Relaxed structures from a DFT study of the etch step (*Ge)SiH2(OH) + HF(g) → *GeH + SiH2F(OH)(g) (HF breaking the last Si-Ge back bond) on Ge(111), with one H on each top Ge atom

They can include metastable forms, forms that only their symmetry keeps from distorting, and reference structures, such as a clean host or a free molecule. Many lattices were held, and may come from another functional. Learned potentials proposed many of the starting structures, and made any amorphous part.

A slab (1 F, 54 Ge, 21 H, 1 O and 1 Si atoms), relaxed in r2SCAN+rVV10 with the first 27 atoms held:
78
Lattice="11.9997 0 0 -5.9999 10.3921 0 0 0 27.5" pbc="T T F"
H 0 0 6
H 4 0 6
H 8 0 6
H -2 3.464 6
H 2 3.464 6
H 6 3.464 6
H -4 6.928 6
H 0 6.928 6
H 4 6.928 6
Ge 0 0 7.541
Ge 4 0 7.541
Ge 8 0 7.541
Ge -2 3.464 7.541
Ge 2 3.464 7.541
Ge 6 3.464 7.541
Ge -4 6.928 7.541
Ge 0 6.928 7.541
Ge 4 6.928 7.541
Ge 0 2.309 8.358
Ge 4 2.309 8.358
Ge 8 2.309 8.358
Ge -2 5.773 8.358
Ge 2 5.773 8.358
Ge 6 5.773 8.358
Ge -4 9.237 8.358
Ge 0 9.237 8.358
Ge 4 9.237 8.358
Ge 0.002 2.303 10.798
Ge 3.997 2.302 10.798
Ge 8.001 2.303 10.798
Ge -1.996 5.77 10.788
Ge 2.002 5.769 10.794
Ge 5.997 5.77 10.795
Ge -4.001 9.237 10.795
Ge 0 9.237 10.794
Ge 4.001 9.239 10.797
Ge 2.002 1.148 11.629
Ge 6 1.151 11.622
Ge 10.003 1.152 11.63
Ge 0.002 4.614 11.607
Ge 4.001 4.61 11.616
Ge 8.004 4.616 11.6
Ge -1.999 8.078 11.602
Ge 2.002 8.08 11.607
Ge 6.001 8.079 11.613
Ge 0.008 4.606 14.048
Ge 8.02 4.624 14.039
Ge -2.002 8.084 14.041
Ge 5.999 1.137 14.07
Ge 2.005 1.152 14.077
Ge 10.006 1.15 14.078
Ge 3.987 4.625 14.061
Ge 2.018 8.074 14.05
Ge 5.995 8.078 14.058
Ge -1.992 3.464 14.85
Ge 6.013 3.469 14.794
Ge -3.997 6.927 14.838
Ge 0.002 6.922 14.812
Ge 1.999 3.46 14.867
Ge 4.01 6.921 14.887
Ge -5.993 10.384 14.86
Ge -2 10.377 14.861
Ge 2.005 10.381 14.855
H -1.991 3.482 16.399
H 1.964 3.483 16.408
H 6.089 3.509 16.361
H -3.988 6.915 16.389
H -0.014 6.927 16.373
H -1.988 10.32 16.404
H 2.002 10.367 16.405
H 6.007 10.372 16.409
H 4.859 2.817 17.209
Si 3.898 6.894 17.27
H 1.66 6.566 17.425
F 4.126 2.353 17.552
H 4.976 6.043 17.824
O 2.487 6.218 17.775
H 4.074 8.289 17.758

A slab (1 F, 54 Ge, 21 H, 1 O and 1 Si atoms), relaxed in r2SCAN+rVV10 with the first 27 atoms held:
78
Lattice="11.9997 0 0 -5.9999 10.3921 0 0 0 27.5" pbc="T T F"
H 0 0 6
H 4 0 6
H 8 0 6
H -2 3.464 6
H 2 3.464 6
H 6 3.464 6
H -4 6.928 6
H 0 6.928 6
H 4 6.928 6
Ge 0 0 7.541
Ge 4 0 7.541
Ge 8 0 7.541
Ge -2 3.464 7.541
Ge 2 3.464 7.541
Ge 6 3.464 7.541
Ge -4 6.928 7.541
Ge 0 6.928 7.541
Ge 4 6.928 7.541
Ge 0 2.309 8.358
Ge 4 2.309 8.358
Ge 8 2.309 8.358
Ge -2 5.773 8.358
Ge 2 5.773 8.358
Ge 6 5.773 8.358
Ge -4 9.237 8.358
Ge 0 9.237 8.358
Ge 4 9.237 8.358
Ge -0.003 2.309 10.795
Ge 4 2.31 10.783
Ge 8.005 2.308 10.796
Ge -2 5.773 10.793
Ge 1.998 5.777 10.797
Ge 6 5.78 10.798
Ge -4.003 9.232 10.797
Ge 0.004 9.232 10.796
Ge 4.001 9.237 10.805
Ge 2.004 1.155 11.593
Ge 5.999 1.155 11.593
Ge 10.003 1.153 11.634
Ge 0 4.618 11.614
Ge 4.001 4.616 11.598
Ge 8.001 4.619 11.61
Ge -1.999 8.08 11.613
Ge 2.004 8.082 11.636
Ge 5.999 8.083 11.642
Ge 2.011 1.157 14.026
Ge 5.993 1.159 14.027
Ge 4 4.613 14.035
Ge 10.009 1.157 14.085
Ge 0.002 4.621 14.059
Ge 8.001 4.622 14.053
Ge -1.997 8.082 14.057
Ge 2.003 8.076 14.088
Ge 5.999 8.084 14.097
Ge 4.004 0.002 14.827
Ge 7.984 0.011 14.824
Ge 2.006 3.458 14.827
Ge 6 3.462 14.825
Ge 0.03 0.015 14.851
Ge -1.999 3.471 14.853
Ge -3.993 6.926 14.857
Ge -0.002 6.925 14.86
Ge 4.002 6.902 14.854
H 4.005 0.017 16.377
H 0.118 0.078 16.396
H 7.899 0.062 16.373
H 2.021 3.444 16.376
H 5.998 3.449 16.376
H -2.003 3.476 16.407
H 3.996 6.807 16.391
H -3.981 6.915 16.407
H -0.005 6.918 16.408
H 4.123 9.171 16.971
H 9.157 1.253 17.945
Si 3.722 9.504 18.352
O 9.634 0.719 18.586
F 2.306 8.802 18.575
H 4.656 8.984 19.362

A slab (1 F, 54 Ge, 21 H, 1 O and 1 Si atoms), relaxed in r2SCAN+rVV10 with the first 27 atoms held:
78
Lattice="11.9997 0 0 -5.9999 10.3921 0 0 0 27.5" pbc="T T F"
H 0 0 6
H 4 0 6
H 8 0 6
H -2 3.464 6
H 2 3.464 6
H 6 3.464 6
H -4 6.928 6
H 0 6.928 6
H 4 6.928 6
Ge 0 0 7.541
Ge 4 0 7.541
Ge 8 0 7.541
Ge -2 3.464 7.541
Ge 2 3.464 7.541
Ge 6 3.464 7.541
Ge -4 6.928 7.541
Ge 0 6.928 7.541
Ge 4 6.928 7.541
Ge 0 2.309 8.358
Ge 4 2.309 8.358
Ge 8 2.309 8.358
Ge -2 5.773 8.358
Ge 2 5.773 8.358
Ge 6 5.773 8.358
Ge -4 9.237 8.358
Ge 0 9.237 8.358
Ge 4 9.237 8.358
Ge 0.002 2.309 10.794
Ge 3.999 2.315 10.797
Ge 7.999 2.307 10.795
Ge -2.002 5.775 10.793
Ge 2.003 5.775 10.794
Ge 5.999 5.772 10.795
Ge -3.994 9.239 10.796
Ge -0.001 9.243 10.795
Ge 4.004 9.241 10.792
Ge 2.004 1.156 11.616
Ge 5.998 1.157 11.618
Ge 10.003 1.155 11.615
Ge 0 4.621 11.598
Ge 4 4.621 11.626
Ge 8.001 4.618 11.608
Ge -1.993 8.082 11.625
Ge 2.003 8.087 11.599
Ge 6.006 8.083 11.607
Ge 0 4.613 14.034
Ge 7.996 4.615 14.048
Ge 2.018 8.088 14.038
Ge 6.009 8.084 14.05
Ge 2.003 1.153 14.058
Ge 5.999 1.159 14.061
Ge 10.002 1.154 14.059
Ge 4.005 4.617 14.075
Ge -1.998 8.087 14.074
Ge 0.003 -0.001 14.847
Ge 8.001 0 14.842
Ge -1.998 3.467 14.831
Ge 1.992 3.462 14.837
Ge 0.019 6.922 14.82
Ge 8.004 6.919 14.849
Ge 4.004 0.004 14.858
Ge 6.009 3.462 14.865
Ge 4.011 6.932 14.853
H 4.006 0.005 16.406
H 1.934 3.447 16.382
H -1.985 3.476 16.382
H 6.036 3.463 16.409
H 0.057 6.902 16.381
H 7.999 6.913 16.399
H -5.994 10.381 16.398
H 2.003 10.383 16.392
Si 3.98 6.971 17.229
H 1.949 5.963 17.524
H 3.665 8.337 17.716
O 2.861 5.878 17.824
H 5.265 6.51 17.799
H 3.452 4.338 18.044
F 3.899 3.504 18.09

A slab (1 F, 54 Ge, 21 H, 1 O and 1 Si atoms), relaxed in r2SCAN+rVV10 with the first 27 atoms held:
78
Lattice="11.9997 0 0 -5.9999 10.3921 0 0 0 27.5" pbc="T T F"
H 0 0 6
H 4 0 6
H 8 0 6
H -2 3.464 6
H 2 3.464 6
H 6 3.464 6
H -4 6.928 6
H 0 6.928 6
H 4 6.928 6
Ge 0 0 7.541
Ge 4 0 7.541
Ge 8 0 7.541
Ge -2 3.464 7.541
Ge 2 3.464 7.541
Ge 6 3.464 7.541
Ge -4 6.928 7.541
Ge 0 6.928 7.541
Ge 4 6.928 7.541
Ge 0 2.309 8.358
Ge 4 2.309 8.358
Ge 8 2.309 8.358
Ge -2 5.773 8.358
Ge 2 5.773 8.358
Ge 6 5.773 8.358
Ge -4 9.237 8.358
Ge 0 9.237 8.358
Ge 4 9.237 8.358
Ge 0.001 2.306 10.794
Ge 3.999 2.309 10.797
Ge 7.999 2.308 10.795
Ge -2.002 5.773 10.793
Ge 2.004 5.771 10.795
Ge 5.997 5.769 10.796
Ge -3.998 9.235 10.796
Ge -0.002 9.24 10.795
Ge 4.001 9.238 10.793
Ge 2.002 1.151 11.614
Ge 6 1.155 11.618
Ge 10.001 1.153 11.614
Ge 0 4.618 11.601
Ge 4 4.615 11.627
Ge 8 4.616 11.611
Ge -1.997 8.08 11.616
Ge 2.001 8.083 11.603
Ge 6.001 8.079 11.609
Ge 0.003 4.612 14.039
Ge 2.014 8.085 14.044
Ge 2.003 1.15 14.057
Ge 5.999 1.157 14.062
Ge 10.001 1.153 14.058
Ge 4.004 4.613 14.076
Ge 7.997 4.613 14.052
Ge -1.999 8.086 14.062
Ge 6.004 8.081 14.052
Ge 8.001 -0.001 14.845
Ge -1.996 3.466 14.835
Ge 1.994 3.457 14.843
Ge -3.994 6.919 14.841
Ge 0.014 6.922 14.821
Ge -5.998 10.389 14.844
Ge 4.004 0.001 14.854
Ge 6.008 3.461 14.864
Ge 4.007 6.928 14.86
H 1.94 3.443 16.389
H -1.981 3.472 16.386
H 6.034 3.463 16.408
H -3.99 6.918 16.391
H 0.043 6.905 16.381
H -1.996 10.387 16.402
H 2.003 10.385 16.395
H 6.004 10.38 16.395
Si 4.016 6.948 17.238
H 2.029 5.875 17.601
H 3.654 8.296 17.745
H 5.331 6.538 17.776
O 2.955 5.81 17.858
F 3.948 3.418 18.104
H 3.539 4.271 18.058

A slab (1 F, 54 Ge, 21 H, 1 O and 1 Si atoms), relaxed in r2SCAN+rVV10 with the first 27 atoms held:
78
Lattice="11.9997 0 0 -5.9999 10.3921 0 0 0 27.5" pbc="T T F"
H 0 0 6
H 4 0 6
H 8 0 6
H -2 3.464 6
H 2 3.464 6
H 6 3.464 6
H -4 6.928 6
H 0 6.928 6
H 4 6.928 6
Ge 0 0 7.541
Ge 4 0 7.541
Ge 8 0 7.541
Ge -2 3.464 7.541
Ge 2 3.464 7.541
Ge 6 3.464 7.541
Ge -4 6.928 7.541
Ge 0 6.928 7.541
Ge 4 6.928 7.541
Ge 0 2.309 8.358
Ge 4 2.309 8.358
Ge 8 2.309 8.358
Ge -2 5.773 8.358
Ge 2 5.773 8.358
Ge 6 5.773 8.358
Ge -4 9.237 8.358
Ge 0 9.237 8.358
Ge 4 9.237 8.358
Ge -0.001 2.311 10.795
Ge 3.995 2.313 10.796
Ge 7.999 2.307 10.794
Ge -1.998 5.776 10.792
Ge 1.998 5.777 10.797
Ge 5.994 5.773 10.796
Ge -4.001 9.236 10.793
Ge 0 9.235 10.794
Ge 3.999 9.237 10.794
Ge 1.998 1.152 11.61
Ge 5.995 1.154 11.607
Ge 10.001 1.153 11.614
Ge 0 4.619 11.614
Ge 3.997 4.62 11.626
Ge 8.001 4.619 11.6
Ge -2 8.084 11.614
Ge 2.001 8.083 11.618
Ge 6 8.081 11.61
Ge 8.023 4.632 14.042
Ge 5.999 1.134 14.052
Ge 10.001 1.15 14.057
Ge 1.997 1.156 14.051
Ge -0.003 4.624 14.056
Ge 3.982 4.64 14.077
Ge -1.995 8.084 14.058
Ge 2.01 8.07 14.062
Ge 5.992 8.076 14.052
Ge 3.992 0 14.849
Ge -1.994 3.458 14.843
Ge 1.986 3.46 14.849
Ge 6.012 3.464 14.777
Ge -3.998 6.935 14.841
Ge -5.995 10.385 14.84
Ge 2.005 10.383 14.845
Ge 0.003 6.929 14.855
Ge 4.007 6.938 14.907
H 4.002 0.003 16.398
H 7.998 0.006 16.394
H 1.949 3.431 16.394
H 6.105 3.454 16.352
H 9.997 3.463 16.393
H -3.988 6.919 16.39
H 0.003 6.926 16.403
H -5.991 10.381 16.391
H 4.916 3.351 17.294
Si 4.005 6.922 17.298
H 5.388 6.596 17.745
H 3.631 8.274 17.772
F 4.193 3.347 17.901
H 3.186 4.939 17.935
O 2.902 5.863 17.885

A slab (1 F, 54 Ge, 21 H, 1 O and 1 Si atoms), relaxed in r2SCAN+rVV10 with the first 27 atoms held:
78
Lattice="11.9997 0 0 -5.9999 10.3921 0 0 0 27.5" pbc="T T F"
H 0 0 6
H 4 0 6
H 8 0 6
H -2 3.464 6
H 2 3.464 6
H 6 3.464 6
H -4 6.928 6
H 0 6.928 6
H 4 6.928 6
Ge 0 0 7.541
Ge 4 0 7.541
Ge 8 0 7.541
Ge -2 3.464 7.541
Ge 2 3.464 7.541
Ge 6 3.464 7.541
Ge -4 6.928 7.541
Ge 0 6.928 7.541
Ge 4 6.928 7.541
Ge 0 2.309 8.358
Ge 4 2.309 8.358
Ge 8 2.309 8.358
Ge -2 5.773 8.358
Ge 2 5.773 8.358
Ge 6 5.773 8.358
Ge -4 9.237 8.358
Ge 0 9.237 8.358
Ge 4 9.237 8.358
Ge 0 2.311 10.794
Ge 4.001 2.314 10.794
Ge 8.001 2.305 10.791
Ge -1.995 5.768 10.793
Ge 2.004 5.772 10.797
Ge 5.997 5.777 10.8
Ge -4.009 9.236 10.795
Ge 0.007 9.239 10.792
Ge 4.005 9.235 10.799
Ge 2.003 1.154 11.602
Ge 6.001 1.155 11.609
Ge 10.001 1.153 11.612
Ge 0.007 4.617 11.621
Ge 4.003 4.619 11.628
Ge 8.001 4.614 11.601
Ge -1.998 8.084 11.587
Ge 2.005 8.08 11.613
Ge 5.999 8.08 11.646
Ge 1.999 1.158 14.039
Ge 8.005 4.591 14.042
Ge -1.985 8.098 14.024
Ge 10.004 1.15 14.053
Ge 6.006 1.156 14.052
Ge 0.011 4.607 14.068
Ge 4 4.635 14.074
Ge 2.035 8.075 14.057
Ge 5.985 8.088 14.104
Ge 4 0.006 14.828
Ge -1.992 3.456 14.847
Ge -3.974 6.913 14.779
Ge 0.008 6.933 14.806
Ge 2.004 10.387 14.842
Ge 0.008 0.017 14.858
Ge 2.013 3.453 14.859
Ge 5.999 3.463 14.85
Ge 4.01 6.921 14.941
H -3.874 6.855 16.349
H 8.003 0.001 16.392
H 0.007 0.077 16.401
H 2.004 3.409 16.403
H 6.03 3.453 16.4
H 9.996 3.457 16.397
H -0.049 6.967 16.367
H -1.998 10.376 16.378
H 7.062 7.654 17.176
H 1.498 6.369 17.314
Si 3.726 6.793 17.32
O 2.325 5.972 17.612
F 6.384 8.147 17.597
H 4.784 5.964 17.931
H 3.687 8.162 17.888
